When a substitutional iron impurity at the titanium site (FeTi) (6-fold site) in eta-carbide-type Ti4Cu2O (1 in every 16 substituted) is calculated with r2SCAN+rVV10 (remark: doubtful: the cells may be in different spin or electronic states, so their differences needn't come from the stated change), the DOS near E_F (about ±0.4 eV) is 0.656 states/eV per atom, the DOS spin polarization near E_F is -1.78 % and the net magnetic moment of the simulation cell (spin only) is 2.975 μ_B.

When the (001) facet of gold bismuth arsenide AuBiAs (P213) (film 6.6 angstroms in thickness) is calculated with r2SCAN, the surface energy is 0.44 J/m^2.

We ran HSE06 on intermetallic Ni3Fe (P63/mmc) (remark: doubtful: the run may have ended in a false, metastable or unconverged electronic or spin state) and found that its DOS near E_F (about ±0.2 eV) is 0.298 states/eV per atom and its DOS spin polarization near E_F is -31.53 %.

We ran r2SCAN on a substitutional boron impurity at the gallium site (BGa) in indium gallium aluminum nitride In3GaAl2N6 (R3) (1 in every 4 substituted) and found that its substitution energy is 1.78 eV.